Calculated properties

compound & symmetry & functional & VB1–VB2 splitting [eV] \\
\hline
TlHgIrCl$_6$ & P312, no. 149 & r²SCAN+rVV10 & 0.10 \\
M-fergusonite samarium orthoniobate & - & r2SCAN & 0.10 \\
Ga$_2$SeS$_2$ & Cc, no. 9 & r2SCAN & 0.34 \\
NaSrP$_3$O$_9$ & P$\bar{1}$, no. 2 & r2SCAN & 0.01 \\
CsCl-type barium monotelluride & - & r²SCAN+rVV10 & 1.90 \\
C11H16Cl2N2O2Zn & P-1 & r²SCAN+rVV10 & 0.04 \\
CsSmS$_2$ & R$\bar{3}$m, no. 166 & r²SCAN+rVV10 & 0.00 \\
GaAsSeS3 & P1 & r²SCAN+rVV10 & 0.33 \\
LiThPdIn & F$\bar{4}$3m, no. 216 & r2SCAN & 0.00 \\
SrCuScS$_3$ & P2$_1$/m, no. 11 & r2SCAN & 0.26 \\
orthorhombic K$_2$NpO$_5$Rb & Immm & r2SCAN & 0.07 \\
K2BiAuCl6 & P1 & r²SCAN+rVV10 & 0.30 \\
TlBa$_2$ReO$_6$ & R$\bar{3}$, no. 148 & r2SCAN & 0.89 \\
InGaI$_2$ & R$\bar{3}$m, no. 166 & r²SCAN+rVV10 & 2.11 \\
C$_{22}$H$_{26}$CdCl$_2$N$_6$O$_{12}$ & P$\bar{1}$, no. 2 & r²SCAN+rVV10 & 0.01 \\
potassium neodymium tetraphosphate & C2/c, no. 15 & r2SCAN & 0.04 \\
zirconium titanate & Cmmm, no. 65 & r2SCAN & 0.45 \\
TlCu3Se2 & C2/m & r2SCAN & 0.01 \\
Ag3TaS4 & P-43m & r²SCAN+rVV10 & 0.00 \\
Hf$_2$ZrGeO$_8$ & I$\bar{4}$2m, no. 121 & r2SCAN & 0.00 \\
C14H8Br2O2 & P21212 & r²SCAN+rVV10 & 0.00 \\
LiCa$_3$Si$_2$N$_5$ & C2/c, no. 15 & r2SCAN & 0.14 \\
Cs$_5$NaCl$_6$ & C2/m, no. 12 & r²SCAN+rVV10 & 0.00 \\
Ba$_3$HfNb$_4$O$_{15}$ & P4bm, no. 100 & r2SCAN & 0.00 \\